First-principles data

When HgGaAlSe4 (space group I-4) is calculated with r²SCAN with spin–orbit coupling, the valence split off energy is 0.37 eV, the valence spin splitting is 0.00 meV, the valence spin splitting coefficient α is 0.06 eV Å and the conduction spin splitting is 0.00 meV. When MgMnCr2Se6 (space group R3) is calculated with r²SCAN, the formation energy is -0.84 eV/atom. We ran r²SCAN on PbZnBP2O9 (space group P-1) and found that its elastic constant (C45) is -4.1 GPa, its elastic constant (C46) is -12.1 GPa and its elastic constant (C56) is 3.3 GPa. We ran r²SCAN+rVV10 shifted to the HSE06 gap on orthorhombic InLaPo2 (space group Amm2) and found that its refractive index at long wavelengths is 4.79, its electronic permittivity is 22.9, its refractive index at 589 nm is 3.61, its birefringence at long wavelengths is 1.541, its birefringence at 589 nm is 2.511 and its onset of direct absorption at 1 per μm is 0.43 eV.